Q: What does r²SCAN+rVV10 give for one Kr atom in hydrogenated amorphous SiCN with 39 atomic percent hydrogen (simulated as Si36N22C28H54) (solute at rest in its lowest-energy site in one amorphous cell, centred 2.82 Å from the nearest atom of the solute-free host, minimum solute–host separation r(Kr–H) = 2.85 Å) (remark: the glass is a bond-switching model)?
A: The Bader charge of Kr is 0.00 e, the largest displacement of an atom of the glass is 0.08 Å and the strain energy of the glass is 0.00 eV.

Q: What does r²SCAN+rVV10 give for one Kr atom in a-SiN:H ([H] = 20 at.%, cell composition Si44N62H26) (in the transition state at the diffusion bottleneck of one model cell, within a ring of 7 silicon and 7 nitrogen atoms, centred 1.71 Å from the nearest atom of the undistorted glass, with a closest contact of 2.42 Å between Kr and H) (remark: the glass is a bond-switching model; bonds of the glass change)?
A: The Bader charge of Kr is -0.02 e, the largest displacement of an atom of the glass is 1.31 Å and the strain energy of the glass is 1.79 eV.

Task: estimate the r²SCAN+rVV10 result for one Kr atom in organosilicate glass (SiCOH) with CH2 as a quarter of its bridges (modelled as Si32C16O48H32) (at one cell's bottleneck, in a ring of 8 Si, 2 C and 6 O atoms, centred 1.7 Å from the nearest atom of the undisturbed glass, closest contact Kr to H 2.77 Å, at the transition state) (remark: the glass is a bond-switching model).
Answer: Bader charge of Kr 0.02 e, largest displacement of an atom of the glass 1.33 Å and strain energy of the glass 0.62 eV

Q: What does r²SCAN+rVV10 give for one Kr atom in amorphous SiO2 of ordinary density, built by bond switching (at one cell's bottleneck, in a ring of 7 Si and 7 O atoms, centred 2.3 Å from the nearest atom of the undisturbed glass, closest contact Kr to O 2.68 Å, at the transition state) (remark: the glass is a bond-switching model)?
A: The Bader charge of Kr is 0.02 e, the largest displacement of an atom of the glass is 0.47 Å and the strain energy of the glass is 0.57 eV.

Q: What does r²SCAN+rVV10 give for one Kr atom in amorphous SiOCN containing 11 atomic percent hydrogen (modeled as Si40O40N18C10H14) (at one cell's bottleneck, in a ring of 11 Si, 2 C, 2 N and 7 O atoms, centred 2.29 Å from the nearest atom of the undisturbed glass, closest contact Kr to H 2.47 Å, at the transition state) (remark: the glass is a bond-switching model)?
A: The Bader charge of Kr is 0.02 e, the largest displacement of an atom of the glass is 0.27 Å and the strain energy of the glass is 0.19 eV.

Task: estimate the r²SCAN+rVV10 result for one Kr atom in amorphous AlN (at one cell's bottleneck, in a ring of 6 Al and 6 N atoms, centred 1.61 Å from the nearest atom of the undisturbed glass, closest contact Kr to Al 2.47 Å, at the transition state) (remark: a learned potential made the glass; bonds of the glass change; a lower path may be missing).
Answer: Bader charge of Kr -0.15 e, largest displacement of an atom of the glass 1.07 Å and strain energy of the glass 5.65 eV